Computed values

1. monoclinic lithium indium sulfide (LiInS2) [#8]: DD-RSH-CAM with spin-orbit coupling computed excess of the least direct gap over the band gap by DD-RSH-CAM 0.00 eV
2. calciborite (CaB2O4) [Pccn]: DD-RSH-CAM computed excess of the least direct gap over the band gap by DD-RSH-CAM 0.00 eV
3. orthorhombic BrInS [#31]: DD-RSH-CAM with spin-orbit coupling computed excess of the least direct gap over the band gap by DD-RSH-CAM 0.00 eV
4. monoclinic BH4Li [#4]: DD-RSH-CAM computed excess of the least direct gap over the band gap by DD-RSH-CAM 0.38 eV
5. Na5AuAs2 [R-3m]: DD-RSH-CAM with spin-orbit coupling computed excess of the least direct gap over the band gap by DD-RSH-CAM 0.61 eV
6. trigonal calcium zinc phosphide (CaZn2P2) [#164]: DD-RSH-CAM with spin-orbit coupling computed excess of the least direct gap over the band gap by DD-RSH-CAM 0.53 eV
7. monoclinic lithium lutetium scandium oxide (Li2LuScO4) [#13]: DD-RSH-CAM with spin-orbit coupling computed excess of the least direct gap over the band gap by DD-RSH-CAM 0.00 eV
8. NaAlS2 [R-3m]: DD-RSH-CAM computed excess of the least direct gap over the band gap by DD-RSH-CAM 0.59 eV